the loss of one O atom from adsorbed MoO2I2 to the Mo(321) surface, leaving MoOI2* and O*, at a CO precoverage of 7.2 per nm² (A = 1.11 nm²) was studied in rev-vdW-DF2 (remark: the saddle has no imaginary mode on a rigid slab; the surface itself rearranges; the layer rearranges into a higher form than its reference, and a lower one may exist), where its Mo-O distance in the transition state (breaking bond) equals 2.58 Å, its net Bader charge on the adsorbate in the transition state equals -1.86 e and its zero-point correction to the forward barrier equals -0.01 eV.